Computed values

formula & space group & theory & result & experiment \\
\hline
rutile (titanium(IV) oxide) & - & r²SCAN & elastic constant C33 516.9 GPa; elastic constant C44 128.0 GPa; Poisson's ratio (Hill average) 0.282 & C33 483.95 GPa (rutile, single crystal, 298 K), C44 124.43 GPa (rutile, single crystal, 298 K), Poisson's ratio 0.28 (rutile) \\
Sc2PBr3 & P4/mmm, No. 123 & PBE & elastic constant C33 156.7 GPa; elastic constant C44 17.16 GPa; Poisson's ratio (Hill average) 0.255; longitudinal speed of sound in a polycrystal 4.983 km/s; transverse speed of sound in a polycrystal 2.859 km/s; elastic Debye temperature 320.4 K & - \\
WTiSSe3 & P3m1, No. 156 & GFN1-xTB (tight binding) & elastic constant C33 79.00 GPa; elastic constant C44 1.94 GPa & - \\
ordered Hf0.25Zr0.75O2 & P-4m2, No. 115 & PBEsol & elastic constant C33 318.8 GPa; elastic constant C44 30.69 GPa; Poisson's ratio (Hill average) 0.329; longitudinal speed of sound in a polycrystal 6.362 km/s; transverse speed of sound in a polycrystal 3.209 km/s; elastic Debye temperature 481.3 K & - \\